Computed values

| Compound | Case | Functional | Remark | Number density of defects degrading the 300 K lattice thermal conductivity by 10% [cm^-3] | Number density of defects degrading the 300 K lattice thermal conductivity by 50% [cm^-3] |
|---|---|---|---|---|---|
| 4H-SiC | substitutional Ni impurity at the Si site, 4H polytype, hexagonal (h) Si site, charge -1, 3 unpaired electrons, no free-carrier scattering, averaged over directions | HSE06 (partly with r2SCAN force constants) + T-matrix and Boltzmann transport | the same calculation in r2SCAN missed its lab check on dopants that give free carriers; the defect's scattering is probably a little low; leaves out scattering by the defect's spin or reorientation; from a small supercell, whose images affect the defect strongly | 4.6e+18 | 9.9e+19 |